First-principles data

Crystal & Symmetry & Case & Method & Remark & Result \\
\hline
Au3Ag2In2 & C2/m & - & DFT-PBEsol & - & shortest nearest-neighbor distance 2.763 Å \\
SmPdZn & P$\bar{6}$2m & - & hybrid DFT (HSE06) & - & average DOS within approximately ±0.2 eV of the Fermi level 0.872 states/eV per atom; spin polarization around the Fermi energy 56.51 %; largest local spin magnetic moment μ$_{spin}$ 5.492 μ_B \\
CdMn$_2$Br$_6$ & C2/m & 2D sheet, 2 layers thick & hybrid DFT (HSE06) & - & electron affinity (EA) 3.25 eV \\
monoclinic aluminium niobate & - & - & GW (G0W0 from r2SCAN) & - & computed largest energy gap near the Fermi level 5.678 eV; computed E$_{LUMO}$ − E$_{HOMO}$ 5.678 eV \\
Co$_5$Ga$_4$Ge & P4/mmm & - & DFT-PBEsol & - & cell length a 2.843 Å; c 14.30 Å; crystal density 9.286 g cm⁻³; mean nearest-neighbour distance 2.457 Å; shortest nearest-neighbor distance 2.447 Å \\
La$_3$TiPd$_{12}$ & P4/mmm & $\mathrm{V_{Pd}}^{0}$ defect (site 5 of 5), supercell size: 32 atoms & r2SCAN+D3(BJ)-ATM+SOC & - & average DOS within approximately ±0.4 eV of the Fermi level 0.271 states/eV per atom \\
AuSnSb$_2$ & I$\bar{4}$2d & $\mathrm{Au_{Sb}}^{0}$ defect, supercell size: 32 atoms & DFT (LDA) & - & average DOS within approximately ±0.4 eV of the Fermi level 0.449 states/eV per atom \\
Ta2WAu & Ama2 & - & OFR2 & - & average DOS within approximately ±0.4 eV of the Fermi level 1.066 states/eV per atom \\
Ti$_2$PtPdGa$_2$ & P$\bar{6}$m2 & $\mathrm{Al_{Ga}}$ defect (next to 3 Pd, 2 Pt and 6 Ti), 1 of 12 replaced & DFT (r2SCAN) & - & ΔE$_{sub}$ -0.17 eV \\
Ga$_5$AlP$_6$ & Pmm2 & $\mathrm{V_{P}}^{0}$ defect (site 3 of 4), supercell size: 24 atoms & r2SCAN+D3(BJ)-ATM & doubtful: the moment doesn't fit the electron count, so bands are partly filled on this k-mesh & total magnetic moment per cell 0.889 μ_B; largest local spin magnetic moment μ$_{spin}$ 0.105 μ_B \\
CaAu$_4$Al$_8$Si & P4mm & - & r2SCAN-L & - & average DOS within approximately ±0.4 eV of the Fermi level 0.277 states/eV per atom \\
Cu$_2$CdSiSSe$_3$(010) surface & Cm & slab thickness = 4.0 Å & DFT-PBEsol & - & ionisation energy 5.51 eV \\